Simulation summary

Within DD-PBE0 on HSE06 geometries, $\mathrm{W_{Hf}}$-$\mathrm{V_{Zr}}$ in HfO$_4$Zr (Pc) (polar orthorhombic phase, Hf and Zr in alternate (001) planes, charge -3, spin 1/2, about C1 symmetry, nucleus: Zr with 7 O at 2.03 to 2.26 Å, 3.75 Å from the atom with the most spin) is found to have a spin density integrated over the atom's Voronoi cell of 0.009 electrons.